Computed values

crystal & symmetry & case & functional & remark & result \\
\hline
tetragonal InLiO$_2$ & - & +2% uniaxial strain along [001] & GGA-PBEsol & - & lowest optical phonon at the zone centre (negative if imaginary) 123.4 cm⁻¹ \\
TaBiC$_2$ & No. 160 & - & MACE-MPA-0+D3(BJ) (machine-learned potential) & doubtful: it relaxed to a cell whose proportions differ from the given one's by over 8% & lowest optical phonon at the zone centre (negative if imaginary) 45.24 cm⁻¹ \\
A15 V$_3$As & No. 223 & +1.5% biaxial strain in the (110) plane, other dimensions held & PET-OMat-S (machine-learned potential) & - & lowest optical phonon at the zone centre (negative if imaginary) 138.7 cm⁻¹ \\
NaKSe & No. 216 & - & SCAN & - & lowest optical phonon at the zone centre (negative if imaginary) 125.2 cm⁻¹ \\
Al$_2$GaF$_9$ & No. 123 & - & SevenNet-l3i5 (machine-learned potential) & - & lowest optical phonon at the zone centre (negative if imaginary) 84.46 cm⁻¹ \\
CdLi$_2$SiS$_4$ & No. 82 & - & GGA-PBE & - & lowest optical phonon at the zone centre (negative if imaginary) 87.82 cm⁻¹; mean electronic relative permittivity 4.625 \\
TiNbSi2 & Cmmm & -1.2% biaxial strain in the (001) plane & GGA-PBEsol & - & lowest optical phonon at the zone centre (negative if imaginary) 60.01 cm⁻¹ \\
Pd$_3$Pt$_3$CoMn & No. 115 & - & PET-OMat-S (machine-learned potential) & - & lowest optical phonon at the zone centre (negative if imaginary) 80.18 cm⁻¹ \\